With DD-RSH-CAM, we obtain for a hydrogen interstitial (H_i) in ordered In0.5Al0.5N in Pmc2_1, orthorhombic a (0/+1) CTL above the VBM of 2.86 eV and a donor ionization energy (0/+1) of 0.03 eV.